compound	symmetry	system	theory	remark	result
ruthenium monosilicide (RuSi)	Pm-3m, No. 221	relaxed [111] tensile loading at a fixed hydrostatic pressure of −2 GPa, stress and strain measured from equilibrium at that pressure	r2SCAN meta-GGA	not checked against measurements; approximate; only a few wavevectors were tested	soft-phonon-limited theoretical strength (true stress) 13.0 GPa; tensile ε_eng at instability onset 7.3 %
titanium disilicide (TiSi₂)	P6₂22, No. 180	C40-type structure, fully relaxed shear deformation in the (0001)[-12-10] system	r2SCAN meta-GGA	not checked against measurements; approximate; only a few wavevectors were tested	critical true stress σ_c (elastic instability occurs first) 17.4 GPa; engineering shear strain at the onset of instability 26.6 %